Simulation summary

Crystal, Symmetry, Theory, Remark, Energy relative to the Cmcm ordering with 56% unlike pairs [meV per atom]
orthorhombic Ag3 Au1 Ti3, "Amm2, No. 38", optB88-vdW, doubtful: it includes the strain energy of another functional's geometry, -0.362